First-principles data

According to r2SCAN, Hf2Ta3VC6 (C2/m) has an electronic density of states near the Fermi level (within about 0.4 eV) of 0.303 states/eV per atom. At the LDA level, PbRhSc3Y3Si (P-6, #174) (remark: doubtful: the average over energy may be far from the value at the Fermi level itself, and can even change the other way) shows an electronic density of states near the Fermi level (within about 0.4 eV) of 1.153 states/eV per atom.